Calculated properties

* TiNbGaC (P6_3mc), neutral Ga_i defect, supercell size: 32 atoms, reference: pure elements: GGA-PBEsol defect formation energy 1.29 eV
* NiCu5(100) surface (C2/m), slab thickness = 11.3 Å: GGA-PBEsol electronic density of states near the Fermi level (within about 0.2 eV) 0.458 states/eV per atom
* CrNi5 (P-62m), (10-10) surface, 3.7 Å film: GGA-PBEsol calculated bandgap energy 0.00 eV
* MgAu6In (P-6m2), neutral In interstitial, 24-atom cell, from the pure elements: HSE (remark: doubtful: it includes the strain energy of another functional's geometry) defect formation energy 2.20 eV
* Ta3Nb5Pb (Imm2): SevenNet-0 (machine-learned potential) mean atomic volume 18.8 Å^3/atom
* TiSnS4(001) surface (P2_1/c), slab thickness = 9.1 Å: HSE calculated bandgap energy 0.87 eV
* HfMnPd6 (P6_3/mmc): GGA-PBEsol formation enthalpy -0.52 eV atom⁻¹
* Mg2Ir2Si (P4/mbm), (100) surface, 9.1 Å film: r²SCAN+SOC workfunction 4.00 eV
* TiPtAu (P4/nmm): PET-OMat-S (machine-learned potential) formation enthalpy -0.73 eV atom⁻¹
* Sr3Ga3Ge2TaO14 (P321), Pb_Ga defect, 1 of 6 replaced: r²SCAN+rVV10 net magnetic moment of the simulation cell (spin only) 1 Bohr magnetons, maximum site-projected spin moment 0.175 Bohr magnetons
* HfZrCu2Sn4 (P4mm), neutral V_Zr defect, 32-atom supercell: HSE electronic density of states near the Fermi level (within about 0.4 eV) 0.356 states/eV per atom
* Cs3IrH6(110) surface (Fm-3m), slab thickness = 12.7 Å: GGA-PBEsol surface formation energy 0.29 J/m²